Simulation summary

DFT (r2SCAN) gives Zr₄InGe₇ (space group Pmm2, #25) a crystal density of 7.21 g cm⁻³, an energy relative to competing phases of 63 meV per atom, a cohesive energy (E_coh) of 4.91 eV per atom and a N(E_F) of 0.18 per eV per atom.